Calculations on WCl6 adsorbed on Si-terminated tetragonal WSi2(112) precovered with 18.5 W per nm² (1.24 nm² cell) with rev-vdW-DF2 (remark: an adsorbed state may be short-lived; it may split as it lands; the layer is metastable) yield a shortest bond from adsorbate W to surface W of 3.39 Å, a shortest bond from adsorbate Cl to surface W of 2.33 Å and a longest W-Cl bond length within the adsorbate of 2.61 Å.

Calculations on WHOF3(ads) on W(110) with rev-vdW-DF2 (remark: some starts fell apart, so it may be short-lived) yield a shortest bond from adsorbate W to surface W of 2.60 Å, a shortest bond from adsorbate F to surface W of 2.25 Å, a shortest bond from adsorbate H to surface W of 1.87 Å, a shortest bond from adsorbate O to surface W of 2.13 Å, a longest W-F bond length within the adsorbate of 1.99 Å and a W-H bond length within the adsorbate of 1.84 Å.